With r2SCAN+U, we obtain for MnTe6O13 (R-3) a spacing between the uppermost valence band and the next one of like spin of 0.00 eV. With DFT-r2SCAN, we obtain for rhombohedral As₂O₈Sr₃ (#166) an electric field gradient V_zz at As of -1.54 ×10²¹ V/m², a η of the EFG at As of 0.00, a magnitude of e²qQ/h at the As site of 11.6 MHz and a highest NQR transition frequency for As of 5.78 MHz. Calculations on cubic Cl₈Sn₃Sr (#221) with r2SCAN+rVV10 yield a Sn 5s orbital occupancy per atom of 2.0, a centre of gravity of the occupied Sn 5s states with respect to the top of the valence band of -4.44 eV, a Sn 5p orbital occupancy per atom of 1.2, a Cl 3p orbital occupancy per atom of 5.5 and a centre of gravity of the occupied Cl 3p states with respect to the top of the valence band of -2.31 eV. With DFT-r2SCAN, we obtain for orthorhombic BaIn₂Pt (#63) a magnitude of e²qQ/h at the In site of 170 MHz and a highest NQR transition frequency for In of 28.3 MHz.